When trichloro(cyclopentadienyl)hafnium adsorbed on a-SiO2 (4.1 OH/nm²) (cell footprint 1.45 nm²) is calculated with transition-state theory on HSE06-D3(BJ)//r2SCAN+rVV10 (remark: not checked against measurements; one patch of a glass that a learned potential made; the slab has a lower form), the activation energy for molecular desorption from the Arrhenius equation at 250 °C is 1.06 eV, the decadic logarithm of the molecular desorption rate constant in s⁻¹ at 150 °C is 6.4, the decadic logarithm of the molecular desorption rate constant in s⁻¹ at 250 °C is 8.8, the decadic logarithm of the molecular desorption rate constant in s⁻¹ at 350 °C is 10.5 and the decadic logarithm of the molecular desorption rate constant in s⁻¹ at 450 °C is 11.6.